DFT results

* InGaZnO4 with an amorphous structure, Ga atom (bonded to 5 O; 3.64 Å from the defect) at interstitial H (charge +1; as a hydroxyl; nearest metals Ga at 2.6 Å, In at 2.6 Å, Zn at 2.6 Å, Zn at 2.9 Å and Ga at 3.2 Å): r2SCAN (remark: such values missed their lab check; a learned potential made the glass; includes a lasting rearrangement of the glass) gallium-71 quadrupolar coupling C_Q 18.0 MHz, quadrupolar asymmetry 0.30